Computed values

When the reaction ZrCl4 → ZrCl3* + Cl* (dissociative adsorption) on bare wurtzite ZnO(10-10) (1.34 nm² cell) is calculated with r²SCAN+rVV10, the d(Zr–O) of the new bond in the product is 2.00 Å and the d(Cl–Zn) of the new bond in the product is 2.28 Å.